DFT results

clean α-Al₂O₃(11̄02) surface, surface Al atom (bonded to 6 O; 1.7 Å below the surface's top heavy atom; one of 10 alike)
functional: r2SCAN ΔSCF on r2SCAN+rVV10 geometries
ΔEB(Al 2p3/2) relative to the substrate line: 0.20 eV
initial-state component of the Al 2p3/2 binding energy shift with respect to the substrate line: 0.11 eV
final-state contribution to the Al 2p3/2 core-level shift relative to the substrate peak: 0.09 eV